Simulation summary

Compound; Case; Method; Remark; Result
Si28B6P4O75 glass (a borophosphosilicate with Si, B and P in the atomic proportions 14:3:2); reaction B-O + HCl → B-Cl + H-O of one molecule with one B-O bond, local environment of one typical 1.35 Å bond: 3 O around the attacked B, 1 B and 1 Si around the departing O, with a 142° bond angle at the latter; r2SCAN+rVV10; "the glass is a bond-switching model; the highest of 2 saddles"; change in zero-point energy from the isolated gas molecule and empty glass to the transition state 0.04 eV
amorphous SiCN:H with a hydrogen content of 39 at.% (simulation cell Si36N22C28H54); reaction Si-CH3 + HCl → Si-Cl + CH4 of one molecule with one Si-CH3 bond, at one 1.87 Å bond picked for a low transition state and for a low product, with the attacked Si bonded to 2 N and 2 C, and the leaving C to 3 H and 1 Si at angles of 110°, 111° and 113° to the bond; r2SCAN+rVV10; "the glass is a bond-switching model; the highest of 2 saddles"; change in zero-point energy from the isolated gas molecule and empty glass to the transition state 0.01 eV
organosilicate glass (SiCOH) with 25% of its bridges as Si-CH2-Si (Si32C16O48H32 model); reaction Si-O + HBr → Si-Br + H-O of one molecule with one Si-O bond, one representative site, d(Si–O) = 1.62 Å, ∠Si–O–Si = 144°, attacked Si bound to 4 O, leaving O to 2 Si; r2SCAN+rVV10; "the glass is a bond-switching model; the attacked bond doesn't fully break"; "change in zero-point energy from the isolated gas molecule and empty glass to the transition state 0.12 eV; zero-point contribution to the energy of reaction (referenced to the isolated molecule and pristine glass) 0.15 eV"
α-cristobalite SiO2(101) with 4.9 single silanols per nm²; "etch step (*O)3ZrF + HF(g) → (*O)2ZrF2···*OH (HF adding across the Zr-O back bond; Zr in place of the reacting Si atom), 1.63 nm² cell"; r2SCAN+rVV10; -; "ΔZPE (separated reactants → TS) 0.03 eV; ZPE(product) − ZPE(separated reactants) 0.11 eV"